Compound	Symmetry	Case	Functional	Remark	Result
wurtsalt ZnZrN2	-	at 10 GPa	TASK	-	computed band gap 2.88 eV
intermetallic LuIr4Au	F-43m, No. 216	-	HSE	without LO-TO splitting	highest zone-center phonon frequency 244 cm-1
Al4GeSnO10	Amm2, No. 38	-	r²SCAN	-	static dielectric constant 13.7
ScZrSnC (scandium zirconium tin carbide)	P-3m1, No. 164	-	HSE	without LO-TO splitting	highest zone-center phonon frequency 570 cm-1